derived from perturbation theory for the dielectric response (r²SCAN) gives Pb₃Bi₂Se₆ (R-3m, No. 166) a refractive index for light polarised along the slowest principal axis of 4.28 and an average Born effective charge of Pb of 4.50 e.
hybrid DFT (HSE06) gives BaB₂Se₄ (Cccm, No. 66) a theoretical band gap Eg of 2.54 eV.